* AlInBAs3 (P3m1, trigonal), ordered P3m1 structure with 50% unlike-atom pairs: GGA-PBEsol density of states within about 0.4 eV of the Fermi energy 0.066 states/eV per atom, energy measured from that of the P3m1 ordering with an unlike-pair fraction of 33% -41.72 meV/atom
* Cr2W4NbZrN4 (I4mm, tetragonal), +2.4% [001] uniaxial strain: DFT-LDA density of states within about 0.4 eV of the Fermi energy 0.388 states/eV per atom
* Al6Pd2Ni2Ca (Amm2, orthorhombic): r²SCAN density of states within about 0.4 eV of the Fermi energy 0.361 states/eV per atom
* InTe2 (Pa-3, cubic): r2SCAN+D3(BJ) density of states within about 0.4 eV of the Fermi energy 0.482 states/eV per atom, energy per atom referenced to the Cmcm structure 110.5 meV/atom
* Al2Mn6BC (R-3m, rhombohedral): r²SCAN density of states within about 0.4 eV of the Fermi energy 0.489 states/eV per atom, degree of spin polarisation around EF -28.42 %, maximum local spin moment 3.282 Bohr magnetons
* ReWMoTaSe8 (Pmm2, orthorhombic): vdW-DF density of states within about 0.4 eV of the Fermi energy 0.509 states/eV per atom
* Pt4Cr (P-1, triclinic), -3.6% biaxial strain parallel to (100): DFT-LDA density of states within about 0.4 eV of the Fermi energy 1.157 states/eV per atom, maximum local spin moment 1.966 Bohr magnetons
* GePb10C3 (R3m, rhombohedral): rev-vdW-DF2 density of states within about 0.4 eV of the Fermi energy 0.493 states/eV per atom
* Ga6InN4As3 (R3m, rhombohedral), -1% biaxial strain parallel to (0001): optPBE-vdW density of states within about 0.4 eV of the Fermi energy 0.113 states/eV per atom
* Sn2CoPd9 (P4/mmm, tetragonal): r²SCAN density of states within about 0.4 eV of the Fermi energy 0.775 states/eV per atom, degree of spin polarisation around EF -37.47 %, maximum local spin moment 2.397 Bohr magnetons
* Cu2CaO3 (Pmmn, orthorhombic): optB86b-vdW density of states within about 0.4 eV of the Fermi energy 0.287 states/eV per atom
* Bi2HgAgSr2 (P3m1, trigonal): MS1 density of states within about 0.4 eV of the Fermi energy 0.255 states/eV per atom
* Li2Ca5 (C2/c, monoclinic): GGA-PBEsol density of states within about 0.4 eV of the Fermi energy 1.080 states/eV per atom
* AlIrO4 (I41md, tetragonal): HSEsol density of states within about 0.4 eV of the Fermi energy 0.166 states/eV per atom
* Ge10Sn3SiC2 (Cm, monoclinic), +1.2% [010] uniaxial strain: r²SCAN density of states within about 0.4 eV of the Fermi energy 0.135 states/eV per atom, total energy per atom referenced to zero strain 0.994 meV/atom, σ (uniaxial, tension positive) 1.344 GPa
* FeWB2 (Pnma, orthorhombic), +2% [001] uniaxial strain: TASK density of states within about 0.4 eV of the Fermi energy 0.441 states/eV per atom
* In2Rh (I4/mcm, tetragonal): SCAN+rVV10 density of states within about 0.4 eV of the Fermi energy 0.463 states/eV per atom
* CaLa3Pt2Si2 (P-1): GGA-PBEsol density of states within about 0.4 eV of the Fermi energy 0.771 states/eV per atom, energy relative to the Pm ordering 3.142 meV/atom
* TiHfAsSb (P63mc, hexagonal): optB88-vdW density of states within about 0.4 eV of the Fermi energy 0.699 states/eV per atom
* Ba2MnSe4 (Fmmm): GGA-PBEsol (remark: not the ground state) density of states within about 0.4 eV of the Fermi energy 0.612 states/eV per atom, maximum local spin moment 2.956 Bohr magnetons
* FeTaTe2 (P3m1, trigonal), parallel spins: HSE06+D3(BJ) density of states within about 0.4 eV of the Fermi energy 0.300 states/eV per atom, degree of spin polarisation around EF -90.92 %, maximum local spin moment 2.104 Bohr magnetons
* Y4Sb3Bi (Pmmm, orthorhombic): HSE density of states within about 0.4 eV of the Fermi energy 0.089 states/eV per atom
* HgCd5O6 (C2/m, monoclinic), +1.6% biaxial strain parallel to (001), zero out-of-plane strain: optB88-vdW density of states within about 0.4 eV of the Fermi energy 0.320 states/eV per atom, total energy per atom referenced to zero strain 6.892 meV/atom, average in-plane stress (tensile positive) 4.868 GPa
* InB2P3 (P63/m, hexagonal): r²SCAN density of states within about 0.4 eV of the Fermi energy 0.149 states/eV per atom